According to GGA-PBEsol, HfVNbN3 (space group Imm2, no. 44) (at 16 GPa) has a density of states N(E) averaged over approximately E_F ± 0.2 eV of 0.441 states/eV per atom. According to LAK, PdAuSn6Bi2 (space group P2) (-1.2% biaxial strain in the (100) plane) (remark: doubtful) has a density of states N(E) averaged over approximately E_F ± 0.2 eV of 0.348 states/eV per atom. At the GGA-PBEsol level, SnC2 (space group P-3m1) shows a density of states N(E) averaged over approximately E_F ± 0.2 eV of 0.177 states/eV per atom. At the LAK level, FeCoB2 (space group Pmn21, no. 31) ((010) in-plane biaxial strain of +1.5%) shows a density of states N(E) averaged over approximately E_F ± 0.2 eV of 0.548 states/eV per atom, a spin polarization ratio near the Fermi energy of -36.82 % and a maximum local spin moment of 2.275 μB. At the GGA-PBE level, Ag2I3 (space group R-3c, no. 167) shows a density of states N(E) averaged over approximately E_F ± 0.2 eV of 1.139 states/eV per atom. At the r2SCAN+rVV10 level, ordered Hf0.5Ti0.5N (space group P4/mmm, no. 123) (at 7.5 GPa) shows a density of states N(E) averaged over approximately E_F ± 0.2 eV of 0.371 states/eV per atom and an average band velocity magnitude at E_F of 8.014 10⁵ m/s. At the GGA-PBEsol level, In2O2Te (space group I4/mmm, no. 139) (fixed Bi2O2Te cell) shows a density of states N(E) averaged over approximately E_F ± 0.2 eV of 0.457 states/eV per atom. According to GGA-PBE, GaSn3 (space group Fm-3m) (remark: doubtful) has a density of states N(E) averaged over approximately E_F ± 0.2 eV of 0.568 states/eV per atom and an average band velocity magnitude at E_F of 11.15 10⁵ m/s. At the MS2 level, PdAuAg6 (space group P4/mmm) (-3% uniaxial strain along [001]) shows a density of states N(E) averaged over approximately E_F ± 0.2 eV of 0.237 states/eV per atom. At the GGA-PBE level, RuSi2 (space group Fm-3m, no. 225) (fixed CoSi2 cell) shows a density of states N(E) averaged over approximately E_F ± 0.2 eV of 0.605 states/eV per atom, an average band velocity magnitude at E_F of 6.368 10⁵ m/s, a C11 of 316.2 GPa, a C12 of 357.3 GPa and a C44 of -40.36 GPa. According to SCAN, hafnium diselenide (HfSe2) (space group P63/mmc, no. 194) (remark: doubtful) has a density of states N(E) averaged over approximately E_F ± 0.2 eV of 0.082 states/eV per atom. At the DFT-LDA level, NiSi (space group Cmmm) (on the lattice of TiSi) shows a density of states N(E) averaged over approximately E_F ± 0.2 eV of 0.735 states/eV per atom and a maximum local spin moment of 0.000 μB. At the GGA-PBE level, Ta2Ti2CN3 (space group Pmm2, no. 25) (fixed Hf2Ti2CN3 cell) shows a density of states N(E) averaged over approximately E_F ± 0.2 eV of 0.433 states/eV per atom. According to GGA-PBE, SbGaAlP3 (space group P3m1) has a density of states N(E) averaged over approximately E_F ± 0.2 eV of 0.288 states/eV per atom. At the SCAN level, NbTeF2 (space group P4/mmm, no. 123) shows a density of states N(E) averaged over approximately E_F ± 0.2 eV of 0.603 states/eV per atom and an average band velocity magnitude at E_F of 4.374 10⁵ m/s. According to DFT-LDA, a sheet of NbWS4 (+2% biaxial strain in its plane) has a density of states N(E) averaged over approximately E_F ± 0.2 eV of 0.422 states/eV per atom, an E_strained − E_unstrained of 12.18 meV atom⁻¹ and a mean in-plane stress (σ_xx + σ_yy)/2 (negative in compression) of 3.124 N/m. At the GGA-PBEsol level, MnCoNiPb (space group F-43m, no. 216) (fixed MnCoNiSn cell) shows a density of states N(E) averaged over approximately E_F ± 0.2 eV of 0.895 states/eV per atom, an average band velocity magnitude at E_F of 3.151 10⁵ m/s, a spin polarization ratio near the Fermi energy of -44.94 % and a maximum local spin moment of 3.370 μB. At the DFT-LDA level, Pt3Ag (space group Pm-3m, no. 221) (remark: doubtful) shows a density of states N(E) averaged over approximately E_F ± 0.2 eV of 0.887 states/eV per atom. At the GGA-PBEsol level, ordered Ti0.5Hf0.5 (space group Pmm2, no. 25) (fixed TiNb cell) shows a density of states N(E) averaged over approximately E_F ± 0.2 eV of 1.106 states/eV per atom. According to GGA-PBEsol, Zr3Ta3C4 (space group P-3m1) (at 5 GPa) has a density of states N(E) averaged over approximately E_F ± 0.2 eV of 0.441 states/eV per atom. At the GGA-PBE level, an atomically thin sheet of Fe2PCl (uniaxially strained by +1% along a shortest lattice vector, transverse dimensions unchanged) shows a density of states N(E) averaged over approximately E_F ± 0.2 eV of 0.570 states/eV per atom, a spin polarization ratio near the Fermi energy of -6.92 %, a maximum local spin moment of 2.582 μB, an E_strained − E_unstrained of 0.385 meV atom⁻¹ and a uniaxial stress (tension positive) of 0.396 N/m. According to GGA-PBEsol, MnFe2NiB2 (space group Fmm2, no. 42) has a density of states N(E) averaged over approximately E_F ± 0.2 eV of 0.633 states/eV per atom, a spin polarization ratio near the Fermi energy of 9.71 % and a maximum local spin moment of 1.938 μB. According to DFT-LDA, TiCoSi (space group P-62m, no. 189) (-0.75% strain applied along the [0001] axis) has a density of states N(E) averaged over approximately E_F ± 0.2 eV of 0.774 states/eV per atom. According to AM05, PtNiGeSi (space group P21/m, no. 11) (+3% strain along the [010] axis, no transverse cell relaxation) has a density of states N(E) averaged over approximately E_F ± 0.2 eV of 0.377 states/eV per atom, an E_strained − E_unstrained of 8.791 meV atom⁻¹ and a uniaxial tensile stress (negative in compression) of 6.385 GPa. At the GGA-PBEsol level, MgAg6Zn (space group P4/mmm) shows a density of states N(E) averaged over approximately E_F ± 0.2 eV of 0.267 states/eV per atom. At the GGA-PBE level, Hf2Ti2CN3 (space group Cm, no. 8) shows a density of states N(E) averaged over approximately E_F ± 0.2 eV of 0.365 states/eV per atom. According to rSCAN, PdPtNi2O4 (space group C2/m) has a density of states N(E) averaged over approximately E_F ± 0.2 eV of 0.650 states/eV per atom. At the LDA (VWN) level, LiIr (space group P-6m2, no. 187) (under +2.25% shear between [0001] and [11-20]) shows a density of states N(E) averaged over approximately E_F ± 0.2 eV of 0.629 states/eV per atom. According to GGA-PBEsol, MnFeCo3Ni3 (space group R-3m, no. 166) ((0001) in-plane biaxial strain of -0.8%) has a density of states N(E) averaged over approximately E_F ± 0.2 eV of 1.217 states/eV per atom, a spin polarization ratio near the Fermi energy of -6.80 %, a maximum local spin moment of 2.676 μB, an E_strained − E_unstrained of 2.177 meV atom⁻¹ and an average in-plane normal stress (+ tensile, − compressive) of -3.989 GPa. According to GGA-PBE, ordered Ta0.75Nb0.25W0.25Mo0.75 (space group Cmm2, no. 35) ((001) in-plane biaxial strain of -0.5%) has a density of states N(E) averaged over approximately E_F ± 0.2 eV of 0.700 states/eV per atom, an E_strained − E_unstrained of 1.045 meV atom⁻¹ and an average in-plane normal stress (+ tensile, − compressive) of -1.595 GPa. At the DFT-LDA level, Pt3Ge (space group C2/m, no. 12) (at 12 GPa) (remark: doubtful) shows a density of states N(E) averaged over approximately E_F ± 0.2 eV of 0.223 states/eV per atom. At the rSCAN level, IrCoAl2 (space group P4/mmm, no. 123) (-1% strain applied along the [110] axis) shows a density of states N(E) averaged over approximately E_F ± 0.2 eV of 0.211 states/eV per atom, an average band velocity magnitude at E_F of 6.358 10⁵ m/s, a spin polarization ratio near the Fermi energy of 43.19 % and a maximum local spin moment of 0.553 μB.